a-Si0.69Y0.31O0.74N0.74 by r2SCAN+rVV10 (remark: a learned potential made the glass) => electronic dielectric constant 3.73, static dielectric constant 11.4
a-ZrO2–SiO2 (73 mol% ZrO2, 27 mol% SiO2) by r2SCAN+rVV10 (remark: a learned potential made the glass) => electronic dielectric constant 4.04, static dielectric constant 17.9
a-In2O3–SnO2–ZnO (37 mol% In2O3, 41.1 mol% SnO2, 21.9 mol% ZnO) by r2SCAN+rVV10 (remark: a learned potential made the glass) => electronic dielectric constant 4.40, static dielectric constant 15.6
amorphous Zn55Al26In13Si6 oxide by r2SCAN+rVV10 (remark: a learned potential made the glass) => electronic dielectric constant 3.55, static dielectric constant 10.9
amorphous Zr73Hf19Si8 oxide by r2SCAN+rVV10 (remark: a learned potential made the glass) => electronic dielectric constant 4.44, static dielectric constant 21.5
a-(SiO2)0.675(B2O3)0.205(Al2O3)0.119 by r2SCAN+rVV10 (remark: a learned potential made the glass) => electronic dielectric constant 2.18, static dielectric constant 3.99
a-Hf0.76Si0.17Al0.07O0.79N0.79 by r2SCAN+rVV10 (remark: a learned potential made the glass) => electronic dielectric constant 5.37, static dielectric constant 21.4
a-Si0.68Ca0.26B0.06O0.77N0.63 by r2SCAN+rVV10 (remark: a learned potential made the glass) => electronic dielectric constant 3.15, static dielectric constant 8.49